Computed values

Formula, Space group, System, Functional, Remark, Result
Y3GeC, Cmcm, "(100) surface, 7.4 Å thick film", DFT (LDA), doubtful: it includes the strain energy of another functional's geometry, E_surf 1.34 J/m2
La3Au8Al3, P-1, "neutral Au vacancy (site 4 of 4), 28-atom cell, from the pure elements", r²SCAN+SOC, doubtful: it includes the strain energy of another functional's geometry, energy of formation 1.44 eV
karelianite (V2O3), -, "(10-11) surface, 4.0 Å thick film", HISS, doubtful: it includes the strain energy of another functional's geometry, E_surf 2.44 J/m2
Sc4IrCoNi2, R-3m, -, MACE-MPA-0 (machine-learned potential), -, atomic volume 16.0 Å³ per atom
TaMoFe4, -, "(10-10) slab, ~8 Å thick, outermost Fe replaced by Co", DFT-r2SCAN, doubtful, calculated VBM–CBM gap 0.00 eV
Ca2Rh3Ni, R-3m, -, HSEsol, -, density of states N(E) averaged over approximately EF ± 0.4 eV 0.548 states/eV per atom
Ca2Al2O5, Ima2, "Se_{O} (site 3 of 3), site fraction 1/20", evGW0@r²SCAN, -, calculated largest Eg near the Fermi energy 5.935 eV; calculated HOMO-LUMO gap 5.935 eV
Ti5Te, Cmmm, "V_{Ti}^0 (site 3 of 3), 36-site supercell", DFT-r2SCAN, -, mean radial shift ⟨Δr⟩ of the defect's first neighbours (negative if inward) -0.025 Å; greatest distance moved by any host atom 0.181 Å